formula & system & method & remark & result \\
\hline
V_O near the SiO$_2$/Si$_{0.5}$Ge$_{0.5}$(001) interface, Si$_{0.5}$Ge$_{0.5}$ strained to Si & 2.1 Å into the amorphous SiO2 from interface 2, at a site bonded to 2 Si, Fermi level at the VBM of Si0.5Ge0.5, against O2 molecules & HISS & one site in one model; not checked against measurements & formation energy (charge 0) 6.51 eV \\
wurtzite AlN doped with 16.7% B on the cation sites & (0001) film at +3% biaxial strain, one quasi-random Al40B8N48 cell, single domain & PBEsol & not checked against measurements & piezoelectric constant e33 2.38 C/m²; piezoelectric constant e31 -0.16 C/m²; piezoelectric constant e15 0.02 C/m²; piezoelectric constant e31,f of a clamped film -1.02 C/m² \\